At the PBEsol on HSE06 geometries level, a Zr_Al-H_i pair in alpha-Al2O3 (charge +1, spin 1/2, about C1 symmetry, nucleus: Al with 6 O at 1.88 to 1.94 Å and 1 H at 1.95 Å, 1.95 Å from the atom with the most spin) (remark: this charge is never the stable one; the isotropic part lacks core polarization) shows an isotropic ²⁷Al hyperfine coupling a of -8.52 MHz and an axial ²⁷Al hyperfine coupling b (A∥ = a + 2b) of 0.85 MHz.

At the r2SCAN on HSE06 geometries level, a Sc_Al-Ti_Al pair in aluminum nitride (AlN) (charge 0, spin 1/2, about Cs symmetry, nucleus: Al with 4 N at 1.87 to 1.89 Å, 3.23 Å from the atom with the most spin, mean of 2 alike) (remark: the isotropic part lacks core polarization) shows an isotropic ²⁷Al hyperfine coupling a of 3.63 MHz and an axial ²⁷Al hyperfine coupling b (A∥ = a + 2b) of 0.53 MHz.

At the PBEsol on HSE06 geometries level, Al on Hf's site next to interstitial Cu in monoclinic HfO2 (space group P21/c) (charge -1, spin 1/2, about C1 symmetry, nucleus: Al with 5 O at 1.84 to 2.00 Å and 1 Cu at 2.53 Å, part of the defect, 2.53 Å from the atom with the most spin) (remark: this charge is never the stable one; the isotropic part lacks core polarization) shows an isotropic ²⁷Al hyperfine coupling a of -1.67 MHz and an axial ²⁷Al hyperfine coupling b (A∥ = a + 2b) of 0.23 MHz.

According to DD-PBE0 on HSE06 geometries, an Al_Y-Al_Y pair in cubic O3Y2 (space group Ia-3, No. 206) (charge +1, spin 1/2, on the Y site with 6 O at a mean 2.28 Å and the Y site with 6 O at a mean 2.28 Å, about C1 symmetry, nucleus: Al with 4 O at 1.82 to 1.88 Å, part of the defect, 3.02 Å from the atom with the most spin) (remark: a lower, rearranged state exists; the isotropic part lacks core polarization) has an isotropic ²⁷Al hyperfine coupling a of -4.47 MHz and an axial ²⁷Al hyperfine coupling b (A∥ = a + 2b) of 0.39 MHz.